Computed values

Formula	Symmetry	Case	Functional	Cell volume per atom [A^3/atom]
Sn2Pb3Sr3O2	R-3m	superlattice period 2 + 2	DFT (PBEsol)	25.7